DFT results

We ran HSE06-D3(BJ)//r²SCAN+rVV10 on the reaction O-H* + Hf(NEtMe)4 → O-Hf(NEtMe)3* + HNEtMe (Hf(NEtMe)4 = tetrakis(ethylmethylamido)hafnium) at a full inhibitor layer of trimethoxy(propyl)silane (bound by Si(nPr)(OMe)3 + H* → SiC5H13O2* + CH4O; 2.8 per nm²), less one molecule per cell, on amorphous SiO₂ with 4.1 OH/nm² (slab cell with a surface area of 1.45 nm²) (remark: not checked against measurements; crowded by its periodic images; from a constrained structure, not a true saddle; one patch of a glass that a learned potential made; the slab has a lower form) and found that its transition-state energy relative to the adsorbed state is 0.23 eV.
When the reaction N-H* + SiH2(NEt2)2 → N-SiH(NEt2)2* + H2 (first ligand exchange) on β-Si3N4(0001) with 6.0 NH2 and 6.0 NH per nm² (1.50 nm² cell) is calculated with HSE06-D3(BJ)//r²SCAN+rVV10 with a ωB97M-V cluster correction (remark: r2SCAN+rVV10 missed its lab check on barriers), the barrier height ΔE‡ referenced to the adsorbed reactant state is 1.52 eV, the saddle-point energy relative to the reactant asymptote is 0.77 eV, the backward activation energy from the adsorbed product complex is 1.90 eV and the overall energy barrier including desorption (largest rise from any state to a subsequent one) is 1.52 eV.
We ran HSE06-D3(BJ)//r²SCAN+rVV10 on the reaction AsH3(g) → AsH2* + H* (dissociative adsorption) at the two atoms of one dimer (bare Ge and bare Ge) on clean Ge(001)-2×1, strained by −3.0% in its plane (2.41 nm² cell) (remark: r2SCAN+rVV10 missed its lab check on barriers) and found that its forward reaction barrier from the adsorbed state is 0.88 eV, its ΔETS with reactants at infinite separation as reference is -0.13 eV and its ΔE‡_rev is 1.70 eV.
When the reaction C2H5* + H2 → C2H6 + H* at a full inhibitor layer of iodoethane (bound by EtI + H* → C2H5* + HI; 4.5 per nm²) on amorphous Al₂O₃ with 7.2 OH/nm² (slab cell with a surface area of 1.11 nm²) is calculated with optB88-vdW//r²SCAN+rVV10 (remark: r2SCAN+rVV10 missed its lab check on layers' densities and losses; one patch of a glass that a learned potential made; the slab has a lower form), the transition-state energy relative to the adsorbed state is 3.48 eV, the ΔE‡ relative to the separated reactants is 3.31 eV and the ΔE, separated reactants → separated products is -0.95 eV.
We ran ωB97M-V//r²SCAN+rVV10 on the reaction BCl3 → BCl2* + Cl* (with further changes of bonds, opening one of the surface's Si-Ge bonds) on dimerized (100) face of Si₀.₅Ge₀.₅ (2×1 reconstruction, every dimer atom singly Cl-terminated) (slab cell with a surface area of 1.22 nm²) (remark: r2SCAN+rVV10 missed its lab check on barriers; one random arrangement of the alloy) and found that its transition-state energy relative to the adsorbed state is 1.79 eV and its ΔE‡ relative to the separated reactants is 1.50 eV.
When the reaction Si-H* + MoO2Cl2 → Si-MoO2Cl* + HCl on Si(110) at 1 ML H coverage (one H on every top-layer Si) (slab cell with a surface area of 1.25 nm²) is calculated with r²SCAN+rVV10 (remark: this method missed its lab check on barriers; a higher saddle may lie on the way; a spin crossing wasn't calculated; from a constrained structure, not a true saddle), the transition-state energy relative to the adsorbed state is 0.88 eV and the ΔE‡ relative to the separated reactants is 0.53 eV.
When the reaction C4H10N* + H2O → BuNH2 + OH* at a full inhibitor layer of butylamine (bound by BuNH2 + OH* → C4H10N* + H2O; 4.2 per nm²) on amorphous HfO₂ with 6.7 OH/nm² (slab cell with a surface area of 1.19 nm²) is calculated with ωB97M-V//r²SCAN+rVV10 (remark: r2SCAN+rVV10 missed its lab check on layers' densities and losses; a higher saddle may lie on the way; a lower path may exist; an unconfirmed saddle; one patch of a glass that a learned potential made), the transition-state energy relative to the adsorbed state is 0.99 eV and the ΔE‡ relative to the separated reactants is 0.26 eV.
We ran rev-vdW-DF2//r²SCAN+rVV10 on the reaction SiHCl3(g) → SiHCl2* + Cl* (dissociative adsorption) at two neighbouring atoms of a step's edge (bare Si and bare Si) on bilayer-stepped 4H-SiC(000-1), otherwise H-saturated (lateral cell area of 2.62 nm²) (remark: r2SCAN+rVV10 missed its lab check on barriers; a lower path may exist; a spin crossing wasn't calculated; its electronic state is in doubt) and found that its forward reaction barrier from the adsorbed state is 0.11 eV, its ΔE‡_rev is 2.84 eV and its max(Ej − Ei) over all states i and later states j of the reaction path is 0.11 eV.
We ran rev-vdW-DF2//r²SCAN+rVV10 on the reaction SiHCl3(g) → SiHCl2* + Cl* (dissociative adsorption; SiHCl2 goes to the Si atom and Cl to the Sb atom) at the two atoms of one dimer (bare Si and bare Sb) on otherwise H-covered Si(001)-2×1 (2.36 nm² cell) (remark: r2SCAN+rVV10 missed its lab check on barriers; a lower path may exist; other bonds change too; the surface rearranged as it relaxed) and found that its ΔE‡ (from the start of the path) is 0.78 eV, its ΔETS with reactants at infinite separation as reference is 0.41 eV, its ΔE‡_rev is 0.55 eV and its max(Ej − Ei) over all states i and later states j of the reaction path is 0.78 eV.
When the reaction O-H* + Ru(chd)(CO)3 → O-Ru(CO)3(chd·H)* (Ru(chd)(CO)3 = tricarbonyl(1,3-cyclohexadiene)ruthenium) on amorphous MoO₃ surface bearing 4.1 OH groups per square nanometer, a model of the native oxide on Mo metal (slab cell with a surface area of 1.46 nm²) is calculated with optB88-vdW//r²SCAN+rVV10 (remark: r2SCAN+rVV10 missed its lab check on barriers; an electron probably moves on adsorption; one patch of a glass that a learned potential made), the transition-state energy relative to the adsorbed state is 1.07 eV.
When the reaction nPrCOOH → C4H7O2* + H* (by O-H scission, with the H going to the surface's N; nPrCOOH = butanoic acid) on bare TiN(100) surface (slab cell with a surface area of 1.16 nm²) is calculated with r²SCAN+rVV10 (remark: this method missed its lab check on barriers; the saddle may be that of another motion), the transition-state energy relative to the adsorbed state is 0.02 eV, the ΔE‡ relative to the separated reactants is -1.32 eV and the largest step barrier relative to a minimum on the path is 0.63 eV.
When the reaction O-H* + Hf(OiPr)4 → O-Hf(OiPr)3* + iPrOH (Hf(OiPr)4 = tetraisopropoxohafnium) on Cu₂O(100) with a bridging OH density of 5.6 nm⁻², as a model of the native oxide on Cu (slab cell with a surface area of 1.43 nm²) is calculated with HSE06-D3(BJ)//r²SCAN+rVV10 (remark: r2SCAN+rVV10 missed its lab check on barriers; crowded by its periodic images; includes a rearrangement of the surface), the transition-state energy relative to the adsorbed state is 0.02 eV.
We ran r²SCAN+rVV10 on the reaction Si-N + HF → Si-F + H-N of one molecule with one Si-N bond in vitreous Hf₂Si₂O₅N₂ (one typical site, r(Si–N) = 1.7 Å, CN of attacked Si = 2 O + 2 N, CN of leaving N = 3 Si, θ(Si–N–Si) = 122°, 123° from the reacting bond) (remark: barely checked against measurements; a learned potential made the glass; other bonds change too; probably about 0.2 eV too low, to judge by coupled cluster on molecules; the search is unsure in glasses with a metal; includes the molecule's move from another atom, where it may react more easily; the attacked bond doesn't fully break; a higher saddle may lie on the way) and found that its transition-state energy above the molecule's lowest state beside the bond is 1.78 eV.
When the ligand transfer O* + BF3 → O-BF2* + F*, which hands F to a top In atom (originally bonded to 5 O) on In₂O₃ (bixbyite), (111) surface, no adsorbates (A = 1.78 nm² per surface cell) is calculated with ωB97M-V//r²SCAN+rVV10 (remark: not checked against measurements; the ligand ends on another atom), the intrinsic barrier from the adsorbed state is 0.49 eV, the saddle-point energy relative to the separated reactants is -1.51 eV and the activation barrier in the reverse direction is 0.22 eV.
When the reaction H* + H* → H2(g) (recombinative desorption) at two bonded surface atoms (Al-H and N-H) on otherwise bare AlN(11-20) (lateral cell area of 1.07 nm²) is calculated with r²SCAN+rVV10 (remark: this method missed its lab check on barriers), the activation energy is 1.50 eV and the backward barrier from the adsorbed products is 0.84 eV.